1. dimanganese nitride (Mn2N) (Pnnm), -1% biaxial strain in the (001) plane: MS2 magnetic moment 1.53 Bohr magnetons per atom
2. In2Al4As3P3 (P3m1): r2SCANh calculated bandgap energy 1.62 eV
3. TaFeNi2 (Amm2): r²SCAN D(E) averaged from about 0.2 eV below to about 0.2 eV above EF 0.692 states/eV per atom, spin polarisation of the electronic states near the Fermi level -45.72 %, largest single-site spin moment (m_max) 1.999 μB
4. K2TaNbO6 (Cm): GGA-PBEsol (remark: doubtful) orientationally averaged effective hole mass (harmonic average) 1.440 m_e
5. NiAg3InBi (P3m1): PET-OMat-S (machine-learned potential) stiffness matrix element C11 110.6 GPa, stiffness matrix element C12 79.67 GPa, stiffness matrix element C13 56.08 GPa, stiffness matrix element C33 72.22 GPa, stiffness matrix element C44 12.07 GPa
6. PoBiBr (P3m1), +3% uniaxial strain along [11-20], other dimensions held: PBE0 energy at which optical absorption first reaches 10 per micrometre 2.489 eV, reflectance R at λ = 589 nm 33.56 %, RI at 589 nm 3.751, 589 nm extinction coefficient 0.114, RI at 193 nm 0.494, 193 nm extinction coefficient 1.911
7. BaCaGeS4 (P2_1/m), -3% uniaxial strain along [100], other dimensions held: GGA-PBEsol orientationally averaged effective hole mass (harmonic average) 0.618 m_e, strain energy per atom 5.560 meV per atom, uniaxial stress (+ tensile, − compressive) -2.299 GPa
8. Ba2PbWO6 (C2/m): GGA-PBEsol static dielectric constant κ 73.3
9. Ba2IrScO6 (Fm-3m): r²SCAN magnetic moment 0.20 Bohr magnetons per atom
10. RaSrSTe (R3m): MS1 orientationally averaged effective hole mass (harmonic average) 0.554 m_e
11. VPt3S3Se5 (P3m1): r2SCAN+D3(BJ) volume per atom 20.1 A^3/atom
12. BaLaFeSnO6 (Pc), on the lattice of SrLaFeSnO6: r2SCAN+rVV10 magnetic moment 0.50 Bohr magnetons per atom
13. HgBe7S5Se3 (P3m1): vdW-DF2 orientationally averaged effective hole mass (harmonic average) 0.732 m_e, optical transition energy (median) 6.741 eV
14. TiAu2 (P6/mmm): GGA-PBEsol D(E) averaged from about 0.2 eV below to about 0.2 eV above EF 0.687 states/eV per atom, Fermi velocity averaged over the Fermi surface 4.371 10⁵ m/s, isotropic shear modulus μ (Hill approximation) 42.65 GPa, Young's modulus (Voigt–Reuss–Hill average) 118.3 GPa, stiffness matrix element C11 268.4 GPa, stiffness matrix element C12 199.3 GPa
15. dialuminium titanium pentaoxide (Al2TiO5) (Pnnm), +2% biaxial strain in the (010) plane: HSE06 (remark: doubtful: two programs disagree under PBEsol) strain energy per atom 7.796 meV per atom
16. AgBiSiSe4 (I-4), on the lattice of AgInSiSe4: HSE06 calculated minimum vertical band gap 1.885 eV
17. Pd4Mg3Al (P4/mmm), P4/mmm order with 33% unlike pairs: HSE06 calculated bandgap energy 0.00 eV
18. HfVSeTe3 (Pm): EV93 D(E) averaged from about 0.2 eV below to about 0.2 eV above EF 0.421 states/eV per atom, spin polarisation of the electronic states near the Fermi level 59.04 %, largest single-site spin moment (m_max) 1.567 μB
19. La2RhIn4Pb2 (I4/mmm): r2SCAN+rVV10 calculated bandgap energy 0.00 eV
20. Nb3CoNi2Si3 (P3m1): SevenNet-0 (machine-learned potential) lowest optical phonon frequency at Γ (imaginary shown as negative) 35.57 cm^-1
21. Pt3ZrTeSe7 (P3m1), at 1.5 GPa: r2SCAN+D3(BJ) volume per atom 21.8 A^3/atom
22. HfFeAuSi2 (I-4m2): WC D(E) averaged from about 0.2 eV below to about 0.2 eV above EF 0.633 states/eV per atom
23. Cs2RuCl5Br (I4mm), -1.5% uniaxial strain along [100]: PET-OMat-S (machine-learned potential) volume per atom 33.0 A^3/atom
24. RbGaHf2O6 (P4/mmm), +4.5% biaxial strain in the (110) plane, other dimensions held: GGA-PBEsol (remark: doubtful) orientationally averaged effective hole mass (harmonic average) 1.974 m_e
25. MnCu2Ga (F-43m): r²SCAN magnetic moment 0.93 Bohr magnetons per atom
26. Ga4Ge4Te3S (Pm): HSE12 calculated bandgap energy 1.16 eV
27. AuSbTe2 (Amm2): HSE06 (remark: doubtful: it includes the strain energy of another functional's geometry) enthalpy of formation -0.03 eV/atom
28. FePd6Co (P4/mmm): GGA-PBEsol D(E) averaged from about 0.2 eV below to about 0.2 eV above EF 1.329 states/eV per atom, spin polarisation of the electronic states near the Fermi level -61.83 %, largest single-site spin moment (m_max) 3.197 μB, orbital moment of the most magnetic element 0.071 μB
29. Na2BrI (Imma): MACE-MPA-0 (machine-learned potential) configurational energy (R-3m ordering taken as zero) 3.514 meV per atom
30. Ag3CuY4Te8 (P-4): r²SCAN (remark: doubtful) orientationally averaged effective hole mass (harmonic average) 3.463 m_e
31. tetraiodomethane (CI4) (I-42m): LDA (remark: doubtful: it relaxed to a cell whose proportions differ from the given one's by over 8%) orientationally averaged effective hole mass (harmonic average) 0.668 m_e
32. Ti2Bi (I4/mmm), at 6 GPa: GGA-PBEsol calculated bandgap energy 0.00 eV